formula  system  functional  remark  energy change on moving Dy from the film's middle to the site, negative if favorable [eV per Dy]
freestanding (001)-oriented monoclinic HfO2 (P21/c) thin film with a thickness of 6 cation layers  2×1 cell, bare, 2 Dy on Hf sites and 1 O vacancy per 53 Å² cell, dopants in the outermost cation layer  one-shot HSE06 on r2SCAN+rVV10 orbitals and geometries  the same calculation in r2SCAN+rVV10 missed its lab check  -0.926